Task: estimate the HSE06+D3(BJ) result for Pt3S3Se2Te in #8.
Answer: calculated band gap 0.00 eV

Task: estimate the DFT-LDA result for beta-Mg2Si.
Answer: lowest optical phonon at the zone centre (negative if imaginary) 263.2 cm⁻¹

Q: What does r2SCAN meta-GGA give for TlSbTe2 in R3m (remark: without LO-TO splitting)?
A: The top optical phonon is 145 cm⁻¹.

Experiment gives unstrained Cu (Fm-3m) an electron–phonon coupling constant of 0.13 (tunnelling).
Task: estimate the r2SCAN meta-GGA result for Cu in Fm-3m (+1% uniaxial strain along [110]).
Answer: electron-phonon coupling constant λ 0.127 and electrons' mean free path at 300 K 40.14 nm

Q: What does DFT-LDA give for ordered CsK0.5Rb0.5AgSb in #6 (remark: doubtful: it includes the strain energy of another functional's geometry)?
A: The energy of formation is -0.36 eV per atom.

Q: What does DFT (PBEsol) give for Pt3Si2 in #166 (remark: without LO-TO splitting)?
A: The top optical phonon is 446 cm⁻¹.

Q: What does DFT (PBEsol) give for Cu2InMg3 in #123 (under biaxial strain of +1.5% in the (001) plane) (remark: doubtful: the k-mesh, or the interpolation on it, may be too coarse; without LO-TO splitting)?
A: The top optical phonon is 273 cm⁻¹.

Q: What does r2SCAN meta-GGA give for BaC2Ru2 in #139 (in the BaFe2C2 lattice)?
A: The lowest optical phonon at the zone centre (negative if imaginary) is 99.01 cm⁻¹.

Q: What does PBEsol+D3(BJ) give for epsilon1-Cu3Ge (under biaxial strain of +0.75% in the (001) plane)?
A: The density of states within about 0.2 eV of the Fermi level is 0.262 states/eV per atom.

Q: What does HSE06+BSE give for Al2N4SiZn in #121 (in the ZnAl2GeN4 lattice)?
A: The refractive index at 589 nm with excitons is 2.324.

Q: What does PBEsol+D3(BJ) give for LiNaSe4SnZn in #7?
A: The energy of formation is -0.69 eV per atom.

Q: What does HSE06 hybrid DFT give for Mg4ZnTe5 in I-4m2?
A: The calculated smallest direct gap is 2.848 eV and the hole mass (harmonic mean over directions) is 0.416 m_e.